free-standing (111) slab of polar orthorhombic (Pca21) Hf0.5Zr0.5O2 with 8 cation layers, polar axis c, Hf and Zr in alternate planes, with 4 H2O taken up on each face per 45 Å² cell; r2SCAN+rVV10 (remark: not checked against measurements); mean bond length of O bound to 3 cations (at the polarization's positive face): 2.11 Å; mean Bader charge of O bound to 3 cations (at the polarization's positive face): -1.32 e; mean bond length of O bound to 4 cations (at the polarization's positive face): 2.19 Å; mean Bader charge of O bound to 4 cations (at the polarization's positive face): -1.34 e; mean bond length of OH bound to 1 cation (at the polarization's positive face): 2.14 Å; mean Bader charge of OH bound to 1 cation (at the polarization's positive face): -0.71 e
Si(100)-(2×1) slab fully H-capped at the dimers, one H per dimer atom, etch step (*Si)2(*SiH)SiH + HCl(g) → (*Si)2(*SiH)SiCl + H2(g) (HCl replacing H), 1.18 nm² cell; rev-vdW-DF2//r2SCAN+rVV10 (remark: not checked against measurements); adsorption energy before reaction (negative if bound): -0.17 eV; reaction energy (from the separated reactants to the separated products): -0.85 eV; reaction energy (from the separated reactants to the adsorbed products, before desorption): -0.90 eV; desorption energy of the gaseous product: 0.05 eV
amorphous In-Ga-Zn-O (In:Ga:Zn = 1:1:2), O atom (neighbours Ga at 1.84 Å (which has 4 O), Zn at 2.01 Å (3 O), Zn at 2.10 Å (4 O), In at 2.21 Å (6 O); 3.74 Å from the defect) at an O vacancy (charge +2; the missing O was bonded to 3 In and 1 Zn; nearest metals In at 2.1 Å, In at 2.2 Å, Zn at 2.4 Å, In at 2.8 Å and Zn at 3.5 Å); r2SCAN (remark: not checked against measurements; a learned potential made the glass; includes a lasting rearrangement of the glass; without the cell's charged background, about 0.2 eV higher per unit of positive charge; with the core hole its sign may differ); initial-state O 1s binding-energy shift (relative to its element's mean in the defect-free film): -0.03 eV; initial-state O 1s binding-energy shift (relative to the same atom without the defect): -0.65 eV
an adlayer of Cp on Co/Si-terminated CoSi2(110), 1.21 nm² cell; rev-vdW-DF2 (remark: a forced packing, past saturation); work function (4.9 per nm²): 4.34 eV; mean Bader charge per adsorbate (4.9 per nm²): -1.03 e